Q: What does DFT (LDA) give for the Zn_Al defect (11-fold site) in trigonal Cu₂Al₃ (space group P-3m1) (doped at 1 in 27, biaxially strained by +1.6% in the (0001) plane) (remark: doubtful: it includes the strain energy of another functional's geometry)?
A: The substitution energy E_sub is -0.08 eV.